First-principles data

scandium-doped wurtzite AlN (16.7% of cation sites), (0001) film, +3% biaxial strain, Al₄₀Sc₈N₄₈ SQS cell, homogeneous polarization switching via the h-BN-like structure; DFT-LDA (remark: not checked against measurements); switching barrier 95.0 meV per formula unit; energy of the reversed state relative to the start, with the dopants left in place 0.6 meV per formula unit
Pca2₁ Hf₀.₅Zr₀.₅O₂ with 3.12% Ba on cation sites, compensated by vacancies on 1.56% of O sites, all stresses relaxed to zero, one SQS model Zr₁₆Hf₁₅BaO₆₃, homogeneous (not domain-wall) switching with polar and spacer layers swapped; DFT (PBEsol) (remark: not checked against measurements); switching barrier 60.3 meV per formula unit; energy of the reversed state relative to the start, with the dopants left in place 25.5 meV per formula unit; spontaneous polarization (half the charge switched along c) 49.2 μC/cm²
polar o-ZrO₂ with 6.25% of the cations replaced by Ti, (001) film biaxially strained by -2%, one Zr₃₀Ti₂O₆₄ SQS, P reversal in 32 f.u., lowest path found, path unconstrained; r²SCAN+rVV10 (remark: not checked against measurements; the path passes a structure below both polar states); switching barrier 26.1 meV per formula unit
boron-doped wurtzite AlN (4.17% of cation sites), no applied stress, one quasirandom Al₄₆B₂N₄₈ supercell, lowest-energy route found for polarity inversion of 48 f.u., path unconstrained; DFT-LDA (remark: not checked against measurements); switching barrier 87.9 meV per formula unit
gadolinium-doped wurtzite GaN (16.7% of cation sites), no applied stress, one quasirandom Ga₄₀Gd₈N₄₈ supercell, lowest-energy route found for polarity inversion of 48 f.u., path unconstrained; DFT (PBEsol) (remark: not checked against measurements); switching barrier 85.1 meV per formula unit
scandium-doped wurtzite GaN (16.7% of cation sites), (0001) film biaxially strained by -3%, one Ga₄₀Sc₈N₄₈ SQS, P reversal in 48 f.u., lowest path found, path unconstrained; DFT-LDA (remark: not checked against measurements); switching barrier 115.9 meV per formula unit
polar o-HfO₂ with 12.5% of the cations replaced by Ti, stress-free, single Hf₂₈Ti₄O₆₄ special quasirandom structure, collective polarization reversal through the nonpolar tetragonal intermediate; r²SCAN+rVV10 (remark: not checked against measurements; the tetragonal structure is distorted); switching barrier 68.4 meV per formula unit; energy of the reversed state relative to the start, with the dopants left in place 2.3 meV per formula unit; spontaneous polarization (half the charge switched along c) 54.6 μC/cm²
O-deficient orthorhombic Pca2_1 Hf₀.₂₅Zr₀.₇₅O₂ with uncompensated vacancies on 4.69% of the O sites, no applied stress, one quasirandom Zr₂₄Hf₈O₆₁ supercell, lowest-energy route found for polarity inversion of 32 f.u., path unconstrained; HSE06 on r²SCAN+rVV10 geometries (remark: not checked against measurements; the saddle didn't fully converge; the saddle is unconfirmed; a path that begins at a vacancy wasn't tried); switching barrier 46.5 meV per formula unit
Pca2₁ Hf₀.₅Zr₀.₅O₂ with 6.25% Ga on cation sites, compensated by vacancies on 1.56% of O sites, (111) epitaxial film, biaxial strain of -1%, alloy modelled by one Hf₁₅Zr₁₅Ga₂O₆₃ SQS, spatially uniform switching via a tetragonal structure; r2SCAN meta-GGA (remark: not checked against measurements; the tetragonal structure is distorted); switching barrier 39.1 meV per formula unit; energy of the reversed state relative to the start, with the dopants left in place 32.4 meV per formula unit; spontaneous polarization (half the charge switched along c) 42.8 μC/cm²
ZrO₂ (polar orthorhombic, Pca2_1) with La on 6.25% of cation sites and O-site vacancies of which 1.56% of O sites are compensating and 1.56% uncompensated, stress-free, single Zr₃₀La₂O₆₂ special quasirandom structure, collective polarization reversal through the nonpolar tetragonal intermediate; DFT-LDA (remark: not checked against measurements; an electronic state is unsure); switching barrier 44.0 meV per formula unit; energy of the reversed state relative to the start, with the dopants left in place 42.0 meV per formula unit; spontaneous polarization (half the charge switched along c) 43.8 μC/cm²
polar o-ZrO₂ with 6.25% of the cations replaced by C, stress-free, single Zr₃₀C₂O₆₄ special quasirandom structure, collective polarization reversal through the nonpolar tetragonal intermediate; HSE06 on r²SCAN+rVV10 geometries (remark: not checked against measurements; the tetragonal structure is distorted); switching barrier 108.8 meV per formula unit
polar orthorhombic (Pca21) Hf0.5Zr0.5O2 with Y on 3.12% of the cation sites, Ga on 3.12% of the cation sites and compensating vacancies on 1.56% of the O sites, stress-free, one quasi-random Hf15Zr15YGaO63 cell, uniform polarization reversal with oxygen crossing the cation planes, through Pbcm; r2SCAN meta-GGA (remark: not checked against measurements); switching barrier 148.0 meV per formula unit; energy of the reversed state relative to the start, with the dopants left in place 5.2 meV per formula unit; spontaneous polarization (half the charge switched along c) 69.2 μC/cm²
magnesium- and tantalum-codoped wurtzite AlN, with 16.7% and 8.33% of cation sites occupied, respectively, (0001) film, -2% biaxial strain, Al₃₆Mg₈Ta₄N₄₈ SQS cell, homogeneous polarization switching via the h-BN-like structure; HSE06 on r²SCAN+rVV10 geometries (remark: not checked against measurements); switching barrier 474.6 meV per formula unit
Pca2₁ HfO₂ with 3.12% Ca on cation sites, compensated by vacancies on 1.56% of O sites, (111) thin film, in-plane biaxial strain 0%, one Hf₃₁CaO₆₃ quasirandom supercell, homogeneous ferroelectric switching along the polar/spacer layer-exchange path; r2SCAN meta-GGA (remark: not checked against measurements; another path to the same state is lower); switching barrier 69.2 meV per formula unit
Pca2₁ ZrO₂ with Ga on 3.12% and Nb on 3.12% of the cation sites, no applied stress, one quasirandom Zr₃₀GaNbO₆₄ supercell, single-domain homogeneous reversal, Pbcm-mediated, O crossing from one side of the cation planes to the other; DFT-LDA (remark: not checked against measurements); switching barrier 125.1 meV per formula unit; energy of the reversed state relative to the start, with the dopants left in place -0.8 meV per formula unit; spontaneous polarization (half the charge switched along c) 68.5 μC/cm²
Pca2₁ ZrO₂ with 3.12% Ba on cation sites, compensated by vacancies on 1.56% of O sites, (111) thin film, in-plane biaxial strain +1%, one Zr₃₁BaO₆₃ quasirandom supercell, homogeneous ferroelectric switching along the polar/spacer layer-exchange path; HSE06 on r²SCAN+rVV10 geometries (remark: not checked against measurements); switching barrier 45.7 meV per formula unit